First-principles data

Crystal & Symmetry & Method & Result \\
\hline
SrLa₂YCo & P4/mmm, no. 123 & r2SCAN & Sr 4d PDOS at EF (states/eV/Sr atom) 0.56; La 5d PDOS at EF (states/eV/La atom) 0.98; La 4f PDOS at EF (states/eV/La atom) 0.11; Y 4d PDOS at EF (states/eV/Y atom) 0.85; Co 3d PDOS at EF (states/eV/Co atom) 0.37 \\
Sc3Pt2AuIn3 & P-62m & r2SCAN & Sc 3d PDOS at EF (states/eV/Sc atom) 0.60; Pt 5d PDOS at EF (states/eV/Pt atom) 0.13; Au 5d PDOS at EF (states/eV/Au atom) 0.037; In 5s PDOS at EF (states/eV/In atom) 0.012; In 5p PDOS at EF (states/eV/In atom) 0.28 \\
Sr₈SbAs₅ & I-4, no. 82 & r2SCAN+rVV10 & Sr 4d PDOS at EF (states/eV/Sr atom) 0.31; Sb 5s PDOS at EF (states/eV/Sb atom) 0.007; Sb 5p PDOS at EF (states/eV/Sb atom) 2.18; As 4s PDOS at EF (states/eV/As atom) 0.007; As 4p PDOS at EF (states/eV/As atom) 1.33 \\
Y2PtAg & Fm-3m & r2SCAN & Y 4d PDOS at EF (states/eV/Y atom) 0.70; Pt 5d PDOS at EF (states/eV/Pt atom) 0.23; Ag 4d PDOS at EF (states/eV/Ag atom) 0.067 \\
YMgPt₂Ge₂ & P-3m1, no. 164 & r2SCAN & Y 4d PDOS at EF (states/eV/Y atom) 0.61; Pt 5d PDOS at EF (states/eV/Pt atom) 0.25; Ge 4s PDOS at EF (states/eV/Ge atom) 0.025; Ge 4p PDOS at EF (states/eV/Ge atom) 0.44 \\
BaRhZn2 & Cmcm & r2SCAN & Ba 5d PDOS at EF (states/eV/Ba atom) 0.95; Rh 4d PDOS at EF (states/eV/Rh atom) 0.57; Zn 3d PDOS at EF (states/eV/Zn atom) 0.014 \\
Y6GeSb3Se2 & C2/m & r2SCAN+rVV10 & Y 4d PDOS at EF (states/eV/Y atom) 0.29; Ge 4s PDOS at EF (states/eV/Ge atom) 0.002; Ge 4p PDOS at EF (states/eV/Ge atom) 0.084; Sb 5s PDOS at EF (states/eV/Sb atom) 0.001; Sb 5p PDOS at EF (states/eV/Sb atom) 0.067; Se 4p PDOS at EF (states/eV/Se atom) 0.036 \\
La₂Co & C2/m, no. 12 & r2SCAN+rVV10 & La 5d PDOS at EF (states/eV/La atom) 0.53; La 4f PDOS at EF (states/eV/La atom) 0.058; Co 3d PDOS at EF (states/eV/Co atom) 0.33 \\